Mg2CdHgTe4 (P3m1)
functional: TASK
calculated E_g: 1.33 eV

Mo3SSe4Te (Cm)
functional: HSE06+D3(BJ)
calculated E_g: 1.34 eV

AlB₄N₅ (I4̄)
functional: HSE
calculated E_g: 5.38 eV

NiIrSr₂O₆ (I4/m)
functional: HSE
remark: doubtful
calculated E_g: 1.54 eV

Al₃InSb₄ (P4̄3m)
functional: DD-RSH-CAM
calculated E_g: 1.42 eV

Na3InCl6 (R-3)
functional: RS-DDH
calculated E_g: 6.84 eV

ZrSc₄Mg₃ (P4/mmm)
functional: HSE
calculated E_g: 0.00 eV

CdInAsS (R3m), +1.5% uniaxial strain along [0001], other dimensions held
functional: WC
calculated E_g: 0.00 eV